C10H10Cl4N2Pt [C2/m, #12], at 3 GPa
functional: DFT (LDA)
computed energy gap: 0.72 eV

SrPt2SbGe [P4/nmm]
functional: HSE12s+SOC
computed energy gap: 0.00 eV

Co2NiPd [P2_1/m, #11]
functional: optB88-vdW
computed energy gap: 0.00 eV

Cu2GaMnSe4 [Fmm2, #42]
functional: DFT-PBEsol
computed energy gap: 0.00 eV

CaMgSc8Cd2Zn4 [P2/m, #10]
functional: DFT-PBEsol
computed energy gap: 0.00 eV

BaCa5Ir2O12 [P1, #1]
functional: DFT-HSE06
computed energy gap: 1.87 eV

SrAg2SnSe4 [I-42m], on the lattice of CaAg2SnSe4
functional: DFT (LDA)
computed energy gap: 0.50 eV

rock-salt InP [Fm-3m], +1.6% uniaxial strain along [110]
functional: WC
computed energy gap: 0.00 eV
experimental value: InP (phase not stated): band gap = 1.35 eV (direct, unstrained)

Chevrel-phase UMo6S8, +3% biaxial strain in the (10-10) plane, other dimensions held
functional: SOGGA11
computed energy gap: 0.00 eV

Sr2Co3Ag4 [Fmmm]
functional: DFT (LDA)
remark: not the ground state
computed energy gap: 0.00 eV

Au2WS4 [I-42m, #121]
functional: HSE12
computed energy gap: 1.45 eV

LiMnIrO6 [P-31c, #163]
functional: DFT-r2SCAN
remark: doubtful
computed energy gap: 0.00 eV